Simulation summary

* KSrB<sub>3</sub>H<sub>12</sub> (Pna2<sub>1</sub>, #33): r²SCAN electron density-of-states effective mass 4.0 m0, N<sub>C</sub> (300 K) 2e+20 per cm³, CB1–CB2 separation 0.00 eV, m<sub>h</sub>* 5.5 m0, hole DOS effective mass 5.9 m0, hole effective density of states (Nv) at 300 K 3.6e+20 per cm³
* TaSr<sub>3</sub>N<sub>3</sub> (P6<sub>3</sub>/m, #176): r²SCAN electron density-of-states effective mass 3.7 m0, N<sub>C</sub> (300 K) 1.8e+20 per cm³, CB1–CB2 separation 0.00 eV, m<sub>h</sub>* 1.3 m0, hole DOS effective mass 9.3 m0, hole effective density of states (Nv) at 300 K 7.1e+20 per cm³
* MgLi<sub>6</sub>H<sub>8</sub> (Fm-3m, #225): r²SCAN electron density-of-states effective mass 1.6 m0, N<sub>C</sub> (300 K) 5.3e+19 per cm³, CB1–CB2 separation 0.00 eV, m<sub>h</sub>* 1.0 m0, hole DOS effective mass 2.6 m0, hole effective density of states (Nv) at 300 K 1.1e+20 per cm³
* K<sub>3</sub>Sb<sub>2</sub>Cl<sub>9</sub> (P-3m1, #164): r²SCAN+rVV10 electron density-of-states effective mass 2.3 m0, N<sub>C</sub> (300 K) 8.9e+19 per cm³, CB1–CB2 separation 0.00 eV, m<sub>h</sub>* 0.85 m0, hole DOS effective mass 1.2 m0, hole effective density of states (Nv) at 300 K 3.1e+19 per cm³